Calculated properties

C15H17F2NO (space group P-1, No. 2) by HSE06 => theoretical E_gap 4.62 eV
Ac2MgZrO6 (space group P2_1/c, No. 14) by HSE06 => theoretical E_gap 6.15 eV
MgCdO2 (space group Pmmn) by HSE06 => theoretical E_gap 2.55 eV
BaSr7Ca5 (space group Imm2) by r2SCAN => theoretical E_gap 0.00 eV
ZnNbF6 (space group C2/m, No. 12) by r2SCAN => theoretical E_gap 0.76 eV
Ni4GeSi (space group P4mm, No. 99) by HSE06 => theoretical E_gap 0.00 eV
lead(II) oxide (space group P6_3mc, No. 186) by HSE06 => theoretical E_gap 2.38 eV [measured: PbO (α-PbO litharge, tetragonal, P4/nmm): band gap = 1.92 eV]
PbGe5Br12 (space group C2/m, No. 12) by r²SCAN+rVV10 => theoretical E_gap 2.35 eV
AgZnAlF6 (space group P-31c) by HSE06 => theoretical E_gap 4.65 eV
Lu(OH)2Br (space group Pnma, No. 62) by HSE06 => theoretical E_gap 5.42 eV
BaZnAsF (space group P4/nmm, No. 129) by HSE06 => theoretical E_gap 1.01 eV
BaScTe2F (space group P4/mmm, No. 123) by HSE06 => theoretical E_gap 0.88 eV
Rb2PuTa2O7 (space group I4/mmm, No. 139) by HSE06 => theoretical E_gap 0.00 eV
Ag2SiSe3 (space group P21/c) by HSE06 => theoretical E_gap 1.68 eV
Rb2Hg3Cl8 (space group C2/m, No. 12) by HSE06 => theoretical E_gap 4.15 eV
LiPbAs (space group R-3m, No. 166) by HSE06 => theoretical E_gap 0.12 eV